Calculated properties

Task: estimate the r2SCAN result for KNa$_{2}$MgH$_{5}$ (space group Immm).
Answer: hole effective mass along [010] 0.75 m₀, hole eff. mass (c direction) 1.1 m₀ and hole effective mass along the a axis 2.4 m₀

Task: estimate the HSE06 result for Ba$_{4}$RhIr$_{2}$O$_{10}$ (space group Cmc2$_{1}$).
Answer: calculated minimum vertical gap between the valence and conduction bands 1.30 eV

Q: What does r2SCAN give for IrAu$_{3}$Zn$_{6}$ (space group P2$_{1}$/m)?
A: The average atomic basin volume of iridium from Bader analysis is 19.7 Å³, the average atomic basin volume of gold from Bader analysis is 20.0 Å³ and the average atomic basin volume of zinc from Bader analysis is 11.8 Å³.

Q: What does r²SCAN+U give for CoCs₂LiO₄ (space group Fddd, no. 70)?
A: The electric field gradient V$_{zz}$ at Cs is 7.99 ×10²¹ V/m², the Cs-site field-gradient asymmetry parameter is 0.66, the magnitude of C$_{Q}$(Cs) is 0.663 MHz, the highest NQR transition frequency for Cs is 0.135 MHz, the electric field gradient V$_{zz}$ at Li is 0.121 ×10²¹ V/m² and the Li-site field-gradient asymmetry parameter is 0.69.

Q: What does r2SCAN give for Ni$_{5}$Ga (space group C2/m)?
A: The average atomic basin volume of nickel from Bader analysis is 10.9 Å³ and the average atomic basin volume of gallium from Bader analysis is 10.9 Å³.

Task: estimate the r²SCAN+rVV10 result for KBr·H$_{2}$O (space group Pmma).
Answer: hole effective mass along the a axis 2.7 m₀, hole eff. mass (c direction) 6.9 m₀ and hole effective mass along [010] 8.1 m₀

Q: What does r2SCAN give for SrEu$_{2}$Al$_{2}$Ge$_{4}$ (space group C2/m)?
A: The maximum ρλ over the transport axes is 258 ×10⁻¹⁶ Ω m² and the transport spin polarisation is 39 %.

Task: estimate the r2SCAN result for K$_{2}$PtH$_{6}$ (space group Fm$\bar{3}$m).
Answer: E$_{form}$ -0.48 eV per atom

Task: estimate the HSE06 result for InSb$_{2}$S$_{4}$I (space group C2/m).
Answer: calculated electronic band gap 1.43 eV

Task: estimate the r2SCAN result for Pd$_{4}$AlSb (space group Pnma).
Answer: electric field gradient V$_{zz}$ at Al 0.88 ×10²¹ V/m², Al-site field-gradient asymmetry parameter 0.49, magnitude of C$_{Q}$(Al) 3.10 MHz, highest NQR transition frequency for Al 0.892 MHz, electric field gradient V$_{zz}$ at Sb 12.0 ×10²¹ V/m² and Sb-site field-gradient asymmetry parameter 0.44

Task: estimate the r2SCAN result for Th$_{6}$TcIn$_{2}$ (space group P$\bar{6}$2m).
Answer: distance between the nearest thorium and technetium atoms 2.89 Å and distance between the nearest thorium and indium atoms 3.33 Å

Q: What does HSE06 give for C$_{8}$H$_{8}$Br$_{2}$O (space group P2$_{1}$)?
A: The calculated minimum vertical gap between the valence and conduction bands is 4.64 eV and the calculated SOC-corrected band gap is 4.62 eV.

Q: What does r2SCAN give for Fe$_{3}$VSe$_{4}$ (space group P$\bar{4}$)?
A: The convex hull distance ΔE$_{hull}$ is 70 meV atom⁻¹, the E$_{coh}$ is 4.11 eV per atom and the theoretical density is 5.08 g/cc.

Task: estimate the r2SCAN result for Sm$_{2}$AlGe$_{3}$ (space group Pnma).
Answer: N_5d(E$_{F}$) of Sm in states/(eV·Sm atom) 0.64, N_3p(E$_{F}$) of Al in states/(eV·Al atom) 0.16, N_4s(E$_{F}$) of Ge in states/(eV·Ge atom) 0.027 and N_4p(E$_{F}$) of Ge in states/(eV·Ge atom) 0.24

Task: estimate the r2SCAN result for SrCaLaBiO6 (space group Pc).
Answer: valence-band separation E$_{v1}$ − E$_{v2}$ 0.00 eV

Task: estimate the r²SCAN+rVV10 result for ReBr$_{2}$Cl$_{2}$ (space group C2/m).
Answer: convex hull distance ΔE$_{hull}$ 0.0 meV atom⁻¹, E$_{coh}$ 3.37 eV per atom, theoretical density 5.63 g/cc and ΔE$_{f}$ with SOC -0.634 eV per atom

Task: estimate the r²SCAN+U result for CrAm2SbO7 (space group Imma).
Answer: modulus of the Cr atomic spin moment with SO coupling 2.49 Bohr magnetons, modulus of the Am atomic spin moment with SO coupling 5.15 Bohr magnetons and total spin magnetization with SOC 8.70 μB per formula unit

Task: estimate the r2SCAN result for Al11O15N (space group P1).
Answer: avg. Bader charge (Al) 2.58 e, avg. Bader charge (O) -1.73 e and avg. Bader charge (N) -2.43 e

Measurements on Hf (P63/mmc) find a shear modulus of 55.8 GPa (polycrystal average from elastic constants). Measurements on Hf (hcp (A3 type), P63/mmc) find a density of 13.3 g/cm³ (293 K, X-ray density). Measurements on Hf (hcp, P63/mmc) find a Young's modulus of 138 GPa and a Poisson's ratio of 0.289. Measurements on Hf (phase not stated) find a bulk modulus of 109 GPa (measurement temperature between 1 and 300 K).
Q: What does r2SCAN give for ω-Hf?
A: The shear modulus is 68.6 GPa, the modulus of elasticity is 171 GPa, the Poisson ratio is 0.25, the theoretical density is 13.4 g/cc, the bulk modulus B is 112 GPa and the universal anisotropy is 0.24.

Q: What does r²SCAN+rVV10 give for K$_{2}$SrSnCl$_{6}$ (space group R3)?
A: The conduction-band density-of-states effective mass is 2.3 m₀, the effective density of states in the conduction band at 300 K is 8.9e+19 cm^-3, the ΔE to next CB is 0.35 eV, the m$_{h}$ is 3.0 m₀, the m*$_{DOS}$,h is 3.0 m₀ and the effective DOS N$_{v}$ (T = 300 K) is 1.3e+20 cm^-3.

Q: What does HSE06 give for BaYAgTe$_{2}$S (space group Cmcm)?
A: The calculated minimum vertical gap between the valence and conduction bands is 2.10 eV, the calculated SOC-corrected band gap is 1.37 eV and the calculated lowest direct energy gap with spin–orbit effects is 1.93 eV.

Q: What does r²SCAN+rVV10 give for Ta5Te8 (space group C2/m)?
A: The occupation n_5d per Ta atom is 4.1, the occupied Ta 5d band center relative to the Fermi level is -2.53 eV, the occupation n_5s per Te atom is 1.8, the occupied Te 5s band center relative to the Fermi level is -11.80 eV, the occupation n_5p per Te atom is 4.3 and the occupied Te 5p band center relative to the Fermi level is -3.49 eV.

Task: estimate the r²SCAN+rVV10 result for Ag2HfBr6 (space group R-3).
Answer: avg. Bader charge (Ag) 0.54 e, avg. Bader charge (Hf) 2.31 e and avg. Bader charge (Br) -0.57 e

Task: estimate the r2SCAN result for La$_{2}$ScMg$_{5}$ (space group I4/mmm).
Answer: magnetic moment on the lanthanum atom 0.15 Bohr magnetons and magnetic moment on the scandium atom 0.07 Bohr magnetons